First-principles data

Formula; Space group; Theory; Resistivity times mean free path along worst axis [×10⁻¹⁶ Ω m²]
YMg2Al intermetallic; P4/mmm; DFT-r2SCAN; 19.0
Zr2ZnN (zirconium zinc nitride); Cmcm; DFT-r2SCAN; 36.9
CoZnSb (cobalt zinc antimonide); Pnma; DFT-r2SCAN; 48.5
Mn4GaAlC2 (manganese gallium aluminum carbide); P-6m2; DFT-r2SCAN; 28.2
Ca5PtAu2 intermetallic; Pbam; DFT-r2SCAN; 32.9
AgSnSe (silver tin selenide); P21/c; r2SCAN+rVV10; 190
Sr3Cu4Al2 intermetallic; C2/m; DFT-r2SCAN; 59.6
Hf4SnTe5 (hafnium tin telluride); C2/m; r2SCAN+rVV10; 63.1